AgBS2 [P21], (001) surface, 14.2 Å film / mTASK / theoretical minimum direct band gap 1.982 eV
tetragonal manganese beryllium selenide (MnBeSe2) [P-4m2] / AK13 / maximum local spin moment 4.480 μ_B
monoclinic ZrSeTe [Cm], isolated sheet, layer count 1 / r2SCAN+D3(BJ) / ionisation energy 5.01 eV
triclinic K2N2O5 [P1], neutral point defect v_O (site 5 of 5), supercell size: 54 atoms / B3PW91 (remark: doubtful) / theoretical widest DOS gap near the Fermi level E_F 2.551 eV